Calculated properties

With r²SCAN+rVV10, we obtain for the reaction O-InMe2* + tBuOH → O-InMe(OtBu)* + CH4 (co-reactant's ligand exchange; following O-H* + InMe3 → O-InMe2* + CH4; the grafted In is bonded to one O and one OH of the surface) on α-cristobalite SiO2(101) surface with 4.9 single silanol groups/nm² (simulation box cross-sectional area: 1.63 nm2) a In-O distance at the transition state (a bond that the reaction forms) of 2.27 Å, a H-O distance at the transition state (a bond that the reaction forms) of 1.76 Å, a H-C distance at the transition state (a bond that the reaction forms) of 1.34 Å, a O-H distance at the transition state (a bond that the reaction breaks, shorter of two) of 0.99 Å, a O-H distance at the transition state (a bond that the reaction breaks, longer of two) of 1.33 Å and a In-C distance at the transition state (a bond that the reaction breaks) of 2.36 Å.
Calculations on the reaction Zr* + 4 F* + 3 Htfac(g) → Zr vacancy + ZrF(tfac)3(g) + 3 HF(g) (tfac = trifluoroacetylacetonate) at a top Zr atom (originally bonded to 6 F) on β-ZrF4(100) (1.54 nm² cell) with r²SCAN+rVV10 (remark: this method missed its lab check on which materials etch) yield an overall reaction energy per atom removed of 3.12 eV.
Calculations on a bilayer of ZrSSe (Se-Zr-S from the bottom) on HfSe2 in AbC AbC stacking (sites lettered from the bottom, anions in capitals, strained to a common lattice) with LDA (remark: not checked against measurements; rough, as the gap is nearly or fully closed) yield a valence band maximum relative to the vacuum above of -5.558 eV and a conduction band minimum relative to the vacuum above of -5.417 eV.
With r²SCAN+rVV10, we obtain for polar orthorhombic (Pca21) ZrO2 ((101) film at -2% biaxial strain, uniform polarization reversal with oxygen crossing the cation planes, through Pbcm) (remark: not checked against measurements) a switching barrier of 107.0 meV per formula unit, a spontaneous polarization (half the charge switched along c) of 64.2 μC/cm² and a spontaneous polarization (normal to the film) of 47.1 μC/cm².
With rev-vdW-DF2, we obtain for an ordered monolayer of the carboxylic acid C7H6O2 (R-COOH → RCOO* + H*, R = phenyl, H* on a surface anion) on bare MgO(100) (4.55 molecules per nm², 2 per cell) a mean number of bonds to the surface of 2 per molecule and a mean bond length from the molecule's O to the surface's Mg of 2.05 Å.
Calculations on gaseous CrCp(OH) (name: (cyclopentadienyl)(hydroxo)chromium) with ωB97X-D3(BJ) yield a shortest Cr-C distance (center to ligand) of 2.286 Å, a longest Cr-C distance (center to ligand) of 2.328 Å, a Cr-O distance of 1.835 Å and a Cp-Cr-O angle of 173 degrees.
Calculations on the Cl adatom on single-layer 1T-SnS2 with GGA-PBEsol (remark: not checked against measurements) yield an adsorption energy from the free atom (negative if bound) of -1.044 eV.
With r²SCAN, we obtain for vacancy-mediated migration of Co in IrSi [Pnma, orthorhombic] (substitutional on the Si site, paired with a Si vacancy, b < a < c setting, chemical potentials limited by the elemental phases or spontaneous vacancy formation, competing compounds neglected) (remark: this method missed its lab check; an upper bound; diffusion in real samples may be far faster) an activation energy of diffusion with equilibrium vacancies (Ir-rich) of 2.57 eV and an activation energy of diffusion with equilibrium vacancies (Si-rich) of 4.03 eV.
Calculations on a Cl atom (bonded to Si, and to Hf of the surface) of intact adsorbed Si2Cl6 on pristine (001) facet of m-HfO2 (areal coverage of 0.95 per square nanometer) with r²SCAN ΔSCF on r²SCAN+rVV10 geometries (remark: its lab check passed, but had no case like this; the surface is metastable, as it has a lower form; at best metastable, as a reacted form is lower) yield a core-level Cl 2p3/2 binding energy (from the vacuum level of the adsorbate-free surface, calibrated to one measured line) of 205.22 eV.
With r²SCAN, we obtain for a Se dopant on an O site (Se(O)) in quartz-type GeO2 (remark: this charge state isn't settled) a local moment on the Se atom (charge +3, in its PAW sphere) of 0.49 μB and a local moment on the Se atom (charge +1, in its PAW sphere) of 0.51 μB.
With CCSD(T)//ωB97X-D3(BJ), we obtain for the gas-phase dissociation SiF2(OSiMe3) → SiF(OSiMe3) + F (remark: not checked against measurements) a bond dissociation energy at 0 K of 4.58 eV.
With harmonic transition-state theory on rev-vdW-DF2, we obtain for loss of a C atom from CNH2* to the Si/Ti-terminated Ti5Si3(0001) surface, leaving NH2* + C* (remark: this method missed its lab check on barriers; the program warned about an electronic state; an adsorbed atom has sunk below the surface; a lower path, on which other bonds change too, may exist) a log10 of the backward rate constant in s⁻¹ (300 °C, per site at unit coverages) of -25.5.
Calculations on Si on Al's site next to a vacancy of Al in wurtzite AlN [P63mc] (net spin 2 μB at charge 0 and 1 μB at charge -1) with HSE06 (remark: the carrier moves to other atoms on the way, and a lower barrier may exist; the carrier changes its orbital on the way; such barriers missed their lab check, and real ones can be far lower) yield a Marcus capture barrier (hole capture at charge -1) of 0.65 eV.
With r²SCAN, we obtain for an O atom (bonded to 1 In and 2 Ga; 3.39 Å from the defect) at an O vacancy (charge +2; the missing O was bonded to 2 In and 2 Ga; nearest metals Ga at 1.7 Å, Ga at 2.2 Å, In at 2.5 Å, In at 2.9 Å and Ga at 3.1 Å) in indium gallium oxide (amorphous, 1 In per 5 Ga) (remark: such values missed their lab check; a learned potential made the glass; includes a lasting rearrangement of the glass; the sign means little, as η is near 1) a quadrupole coupling C_Q of ¹⁷O of 3.27 MHz and a field-gradient asymmetry η of 0.92.
With r²SCAN-D4/SMD//B3LYP-D4, we obtain for the aqueous cleavage of the Si-O bond of Si(C(CH3)3)(OH)2-OSiH3 (a cluster model of a low-k film or a silane's monolayer) by HF2⁻ (3 further explicit waters, etchant at 1 mol/L, associative path) (remark: this method missed its lab check) a Gibbs energy of the reactant complex relative to the separated reactants (25 °C) of 7.6 kJ/mol, a Gibbs energy of the first transition state relative to the separated reactants (Si-F forms, 25 °C) of 66.1 kJ/mol, a Gibbs energy of the intermediate relative to the separated reactants (adduct, 25 °C) of 51.1 kJ/mol, a Gibbs energy of the second transition state relative to the separated reactants (Si-O breaks and H transfer, 25 °C) of 54.7 kJ/mol and a Gibbs energy of the product complex relative to the separated reactants (25 °C) of -2.5 kJ/mol.
With transition-state theory with Eckart tunneling on r²SCAN-D4//ωB97X-D3(BJ), we obtain for the gas-phase protolysis TaH3Cp2 + HCOOH → TaH2(HCOO)Cp2 + H2 (remark: the same calculation in ωB97M-V missed its lab check on rates) a log10 of the rate constant in cm³ molecule⁻¹ s⁻¹ (100 °C, high-pressure limit) of -25.1, a log10 of the rate constant in cm³ molecule⁻¹ s⁻¹ (200 °C, high-pressure limit) of -22.9, a log10 of the rate constant in cm³ molecule⁻¹ s⁻¹ (300 °C, high-pressure limit) of -21.4 and a log10 of the rate constant in cm³ molecule⁻¹ s⁻¹ (400 °C, high-pressure limit) of -20.3.
With r²SCAN+rVV10, we obtain for the reaction Si-O + H2S → Si-SH + H-O of one molecule with one Si-O bond in organosilicate glass (SiCOH) with CH3/Si = 1 (Si22C22O33H66 model) (attack at the Si of one SiO3C1 unit, 1.63 Å bond taken as typical, leaving O shared by 2 Si with a bridging angle of 133°) (remark: this method missed its lab check on reaction energies; the glass is a bond-switching model) a free energy of reaction (each gas at 1 bar, 25 °C) of 1.40 eV, a free energy of reaction (each gas at 1 bar, 400 °C) of 1.99 eV and a free energy of reaction (each gas at 1 bar, 900 °C) of 2.72 eV.
Calculations on an O atom (bonded to 2 Hf at 1.92 to 1.95 Å with an angle of 131°; 5.0 Å from the defect's centre; 0.2 Å into the monoclinic HfO2 from the interface) at interstitial H (charge -1; 1.5 Å into the amorphous SiO2 from the interface) in a stack of monoclinic HfO2(001)/amorphous SiO2 stack with HSE06 (remark: one small model of the interface; atoms move off their sites) yield an intrinsic-atomic-orbital (IAO) charge of O (ground state) of -0.71 e.
Calculations on the breaking of the Si-O bond of Si(NH2)(OH)2-OSiH3 by a pair of HF in water (silicon oxynitride cluster model) (3 extra explicit H2O, [preassociated etchant] = 1 M, associative mechanism) with ωB97M-V/C-PCM//B3LYP-D4 (remark: this method missed its lab check; the change with temperature is unreliable; probably overstates the barrier, as another protonated group would leave first) yield a log10 of the Eyring rate per bond in s⁻¹ (80 °C, 1 mol/L of preassociated etchant) of 5.8.
With HSE06-D3(BJ)//r²SCAN+rVV10, we obtain for the reaction Cl* + H* → HCl(g) (recombinative desorption) at the two atoms of the upper terrace's last dimer (Ge-Cl and Ge-H) on stepped silicon (001)-(2×1) surface, rebonded SB edge structure, all other surface sites capped by H (slab model with a 4.73 nm² lateral cell) (remark: r2SCAN+rVV10 missed its lab check on barriers; no saddle was found) an activation barrier of 2.15 eV.
Calculations on a shorted capacitor of polar (Pca21) HfO2 (001) between Mo(110) electrodes (8 cation planes thick, bcc Mo strained to fit the film, abrupt single-domain model, polarization counted from cubic fluorite, with 1/2 O added and 1/2 H added for each outermost cation at its top interface, polarized toward the top interface) with RPBE on r²SCAN+rVV10 geometries (remark: not checked against measurements) yield a shift of the top interface's electron barrier from the stoichiometric interface's of -0.60 eV.
With r²SCAN molecular dynamics, we obtain for the recoil ejection of Si from the surface of reconstructed bare β-Si3N4(0001) (19.68 eV Si recoil perpendicular to and away from the surface, site 0.61 Å below the outermost atom, 4 Si–N surface bonds, cell area 1.50 nm², 0 K, one run) a rise of the Si (at 4.74 fs) of 0.54 Å, a rise of the Si (at 9.93 fs) of 1.07 Å, a rise of the Si (at 14.57 fs) of 1.52 Å, a rise of the Si (at 20.62 fs) of 2.05 Å, a rise of the Si (at 27.5 fs) of 2.58 Å and a rise of the Si (at 34.11 fs) of 3.02 Å.
With rev-vdW-DF2, we obtain for the elementary step SiCl3* → SiCl2* + Cl* on δ-phase Ni2Si(100) in the b < a < c axis setting (Ni termination) with Si pre-adsorbed at 13.4 per nm² (slab area 1.05 × 10⁻¹⁴ cm² per cell) (remark: this method missed its lab check on clean surfaces' barriers; the surface itself rearranges; the barrier may be too high, as the path starts above the reactants' lowest state; the saddle has no imaginary mode on a rigid slab) an activation barrier from the adsorbed reactant of 0.58 eV.
With ωB97X-D3(BJ), we obtain for gaseous SbCl3(PMe3) (name: trichloro(trimethylphosphine)antimony) a zero-point energy of 3.247 eV.